formula  symmetry  case  method  strain enthalpy at 1% tensile strain [meV per atom]  strain enthalpy at 2.5% tensile strain [meV per atom]  strain enthalpy at 5% tensile strain [meV per atom]  strain enthalpy at 7.5% tensile strain [meV per atom]
ruthenium monosilicide  Pm-3m  constant hydrostatic P = 4 GPa, tension ∥ [100], other σ$_{ij}$ relaxed, σ and ε referenced to the state under P alone  r2SCAN  1.8  11.1  42.2  88.2